Simulation summary

## Si4CSn3 [Pm]
r2SCAN results
minimum first-shell distance around Si: 1.905 angstrom
longest Si–X distance (X = first-shell neighbor): 2.596 angstrom

## ordered Zr0.5Ti0.5Ge0.5Si1.5 [C2]
LDA results
minimum first-shell distance around Si: 2.572 angstrom
longest Si–X distance (X = first-shell neighbor): 3.308 angstrom

## MnSiN2 (manganese silicon nitride) [Cm]
PBEsol results
minimum first-shell distance around Si: 1.706 angstrom
longest Si–X distance (X = first-shell neighbor): 1.763 angstrom

## K6Si2O7 [P21/c]
r2SCAN results
minimum first-shell distance around Si: 1.624 angstrom
longest Si–X distance (X = first-shell neighbor): 1.683 angstrom

## Sn2Ge3Si7 [Cm]
r2SCAN results
minimum first-shell distance around Si: 2.372 angstrom
longest Si–X distance (X = first-shell neighbor): 2.532 angstrom

## ZrSiO4 (zirconium orthosilicate) [P63mc]
PBEsol results
remark: doubtful
minimum first-shell distance around Si: 1.625 angstrom
longest Si–X distance (X = first-shell neighbor): 1.625 angstrom

## TaWCSi [C2/m]
PBEsol results
minimum first-shell distance around Si: 2.472 angstrom
longest Si–X distance (X = first-shell neighbor): 2.617 angstrom

## GeSiN2O [Cm]
PBE results
minimum first-shell distance around Si: 1.655 angstrom
longest Si–X distance (X = first-shell neighbor): 1.757 angstrom

## GeSiO4 [C2]
PBEsol results
minimum first-shell distance around Si: 1.610 angstrom
longest Si–X distance (X = first-shell neighbor): 1.634 angstrom

## PtNi5Ge2Si4 [Pm]
PBEsol results
minimum first-shell distance around Si: 2.283 angstrom
longest Si–X distance (X = first-shell neighbor): 2.772 angstrom

## SnSi4Ge11 [Pm]
r2SCAN results
minimum first-shell distance around Si: 2.324 angstrom
longest Si–X distance (X = first-shell neighbor): 2.557 angstrom

## SnSi2O6 [C2]
PBEsol results
minimum first-shell distance around Si: 1.624 angstrom
longest Si–X distance (X = first-shell neighbor): 1.638 angstrom

## ordered Sn0.5Si0.5O2 [P21/c]
PBEsol results
minimum first-shell distance around Si: 1.742 angstrom
longest Si–X distance (X = first-shell neighbor): 1.886 angstrom

## ordered Zr0.5Hf0.5GeSi [C2]
PBEsol results
minimum first-shell distance around Si: 2.646 angstrom
longest Si–X distance (X = first-shell neighbor): 3.407 angstrom

## ordered Sn0.75Si0.25O2 [P2/m]
r2SCAN results
minimum first-shell distance around Si: 1.733 angstrom
longest Si–X distance (X = first-shell neighbor): 1.924 angstrom

## CoIr2Si6 [P-3m1], -2% uniaxial strain along [1-100]
PBE results
remark: doubtful: the cell may not be fully relaxed
minimum first-shell distance around Si: 2.289 angstrom